Computed values

orthorhombic Hf₀.₅Zr₀.₅O₂(100) slab supported on non-crystalline SiO₂, Zr atom (bonded to 7 O at 2.03 to 2.50 Å; 3.0 Å from the defect's centre; 3.6 Å into the orthorhombic Hf0.5Zr0.5O2 from the interface) at interstitial H (charge +1; 4.0 Å into the orthorhombic Hf0.5Zr0.5O2 from the interface) in a stack / hybrid DFT (HSE06) (remark: one small model of the interface; the alloy is an ordered stand-in) / ground-state intrinsic atomic orbital (IAO) charge on the zirconium atom 1.61 e